First-principles data

compound	case	theory	remark	minimum Cl–Cu separation [Å]	net atomic charge of the Cl solute from Bader analysis [e]	normal expansion relative to the clean grain boundary [Å]
Cl at the Σ5 (210)[001] symmetric tilt grain boundary of Cu (fcc)	substitutional at Cu site, 7.0 solute atoms/nm²	r²SCAN	the solute changed the boundary's structure; the solute may have parted the grains	2.26	-0.60	1.73